At the r2SCAN meta-GGA level, a bismuth substitutional on aluminum in α-aluminum oxide (charge state q = 0) shows an on-site force constant of Bi (softest direction) of 18.2 eV/Å², an on-site force constant of Bi (intermediate direction) of 31.9 eV/Å² and an on-site force constant of Bi (stiffest direction) of 31.9 eV/Å².

According to HSE06 hybrid DFT, bismuth at a substitutional site in diamond-cubic germanium (defect charge of +1) has an on-site force constant of Bi (in any direction) of 11.3 eV/Å².